DFT (r2SCAN) predicts that a vacant P site paired with H in an interstitial position (Va_P–H_i) in zinc-blende gallium(III) phosphide (F-43m, no. 216) (in the q = 0 charge state) (remark: the vacancy's electrons may be shared out unevenly) has a Bader charge of Ga (one atom 2.0 Å from the defect's centre) of 0.82 e, a Bader charge of Ga (one atom 2.1 Å from the defect's centre) of 0.81 e, a Bader charge of Ga (mean over 2 atoms 2.5 Å from the defect's centre) of 0.55 e, a Bader charge of P (mean over 4 atoms 3.5 Å from the defect's centre) of -0.79 e, a Bader charge of P (mean over 2 atoms 3.6 Å from the defect's centre) of -0.79 e and a Bader charge of P (one atom 3.7 Å from the defect's centre) of -0.80 e. DFT (r2SCAN) gives a N substitutional on As paired with a S substitutional on As (N_As–S_As) in cubic gallium(III) arsenide (charge +1, atom: Ga with 1 N at 2.03 Å, 2 As at 2.48 Å and 1 S at 2.62 Å, 2.0 Å from the defect) a Bader charge of Ga (ground state) of 0.95 e and a change in the Bader charge of Ga (from the perfect crystal) of 0.28 e. DFT (r2SCAN) gives Mg on Ga's site next to interstitial Ga in beta-Ga2O3 (C2/m) (charge 0, on the Ga site with 6 O at 1.94 to 2.08 Å, atom: Ga with 3 O at 1.79 to 1.94 Å, 1 Ga at 2.22 Å and 1 Mg at 2.56 Å, part of the defect) a Bader charge of Ga (ground state) of 1.21 e. DFT (r2SCAN) gives interstitially incorporated Ga in amorphous TiSi (optimized from starting points in the largest free-volume pockets, avg. over sites) (remark: a learned potential made the glass) a Bader charge of Ga (at the easiest hop's saddle) of -0.43 e, a Bader volume of Ga (at the easiest hop's saddle) of 16.3 Å³, a magnetic moment of Ga (at the easiest hop's saddle) of 0 μB and a distance from Ga to its nearest atom (at the easiest hop's saddle) of 2.41 Å. DFT (r2SCAN) gives a Ga substitutional on In paired with a Zr substitutional on In (Ga_In–Zr_In) in c-indium(III) oxide (charge +1, on the In site with 6 O at 2.18 Å and the In site with 6 O at 2.13 to 2.23 Å, atom: Ga with 6 O at 2.02 to 2.11 Å, part of the defect) a Bader charge of Ga (ground state) of 1.96 e. DFT (r2SCAN) predicts that a B substitutional on Ga paired with a Sc substitutional on Ga (B_Ga–Sc_Ga) in wurtzite gallium(III) nitride (in the q = 0 charge state) has a Bader charge of Ga (mean over 2 atoms 4.1 Å from the defect's centre) of 1.60 e, a Bader charge of Ga (one atom 4.4 Å from the defect's centre) of 1.60 e and a Bader charge of N (one atom 4.6 Å from the defect's centre) of -1.61 e. DFT (r2SCAN) gives Ga diffusion via vacancies in tantalum disilicide (P6222, no. 180) (substitutional on the Si site, paired with V_Si) a Bader charge of Ga (at the transition state) of -0.18 e, a magnetic moment of Ga (at the transition state) of 0 μB, a relaxation volume (at the transition state) of 2.4 Å³, a shortest Ga-Si distance (at the transition state) of 2.57 Å and a shortest Ga-Ta distance (at the transition state) of 2.64 Å. DFT (r2SCAN) predicts that Ga on Al's site next to Zr on Al's site in wurtzite AlN (P63mc) (charge +1, atom: Ga with 4 N at 1.93 to 1.97 Å, part of the defect) has a Bader charge of Ga (ground state) of 1.60 e. r2SCAN on r2SCAN+rVV10 geometries predicts that a Ga atom (bonded to 3 Br, and to O of the surface) of intact adsorbed GaBr3 on SiO2(101) (α-cristobalite, single SiOH: 4.9 nm⁻²) (adsorbate coverage of 0.61 per nm²) has a Bader charge of Ga (ground state) of 1.48 e, a Bader charge of Ga (with the core hole, counting its charge) of 1.70 e and an adsorbate's gain of Bader electrons with the core hole (which overstates the charge transfer) of 0.12. DFT (r2SCAN) predicts that a vacant Sb site paired with H in an interstitial position (Va_Sb–H_i) in zinc-blende gallium antimonide (F-43m, no. 216) (charge 0, atom: Ga with 3 Sb at 2.61 Å, 3.1 Å from the defect) has a Bader charge of Ga (ground state) of 0.31 e and a change in the Bader charge of Ga (from the perfect crystal) of 0.00 e. DFT (r2SCAN) gives interstitially incorporated Ga in amorphous Ta50N32O18 (optimized from starting points in the largest free-volume pockets, avg. over sites) (remark: a learned potential made the glass) a Bader charge of Ga (at the easiest hop's saddle) of 0.88 e, a Bader volume of Ga (at the easiest hop's saddle) of 13.7 Å³, a magnetic moment of Ga (at the easiest hop's saddle) of 0 μB and a distance from Ga to its nearest atom (at the easiest hop's saddle) of 1.99 Å. r2SCAN on r2SCAN+rVV10 geometries gives a Ga atom (bonded to Si of the surface) of reacted GaCl3 (split into Ga (on Si) and 3 × Cl (on Ti)) on bare (001) surface of C54-TiSi2 (adsorbate coverage of 0.64 per nm²) (remark: the thin slab distorts; the surface is metastable, as it has a lower form; other products may be lower) a Bader charge of Ga (ground state) of 0.60 e, a Bader charge of Ga (with the core hole, counting its charge) of 0.68 e and an adsorbate's gain of Bader electrons with the core hole (which overstates the charge transfer) of 0.88. r2SCAN on r2SCAN+rVV10 geometries predicts that a surface Ga atom (bonded to 3 As, and to O of the adsorbate; 0.6 Å below the adsorbate-free surface's top heavy atom) beside intact adsorbed HCOOH on bare In0.5Ga0.5As(110) (coverage 0.69 per nm²) (remark: the alloy is an ordered stand-in) has a Bader charge of Ga (ground state) of 0.86 e and a Bader charge of Ga (with the core hole, counting its charge) of 0.82 e. r2SCAN+rVV10 gives one Ga atom on substrate-free monolayer 1H-WS2 with an isolated O_S point defect in the top S sublayer (landing site when arriving from above) a Bader charge of Ga of 0.77 e, a shortest Ga-O distance of 2.06 Å and a shortest Ga-W distance of 3.25 Å. r2SCAN (VASP) gives Ga on C's site at the intrinsic stacking fault on (111) in C (Fd-3m) (charge 0, with its carrier, as in a heavily doped crystal) a Bader charge of Ga (on the site nearest the fault plane) of 1.3 e, a shortest Ga-C distance (on the site nearest the fault plane) of 1.781 Å, a displacement of Ga off its site (on the site nearest the fault plane) of 0.02 Å, a Bader charge of Ga (far from the fault) of 1.3 e, a shortest Ga-C distance (far from the fault) of 1.777 Å and a displacement of Ga off its site (far from the fault) of 0.02 Å.